* NbFeSb (F-43m, #216): r2SCAN+rVV10 mean atomic volume 17.2 A^3/atom
* Ba₁₁Cd₈Bi₁₄ (C2/m, #12): PBEsol mean atomic volume 35.1 A^3/atom
* D023 HfAl₃: rev-vdW-DF2 mean atomic volume 17.0 A^3/atom
* BaGdCl₅ (C2/c, #15): r2SCAN+rVV10 mean atomic volume 25.6 A^3/atom
* Zr₃RhO (Cmcm, #63): HSE06 mean atomic volume 16.6 A^3/atom
* CoRuSe₄ (P2₁/c, #14): r2SCAN mean atomic volume 17.5 A^3/atom
* In2TeO6 (P42/mnm): r2SCAN mean atomic volume 12.4 A^3/atom
* Gd₆MnPo₂ (P-62m, #189): r2SCAN mean atomic volume 30.0 A^3/atom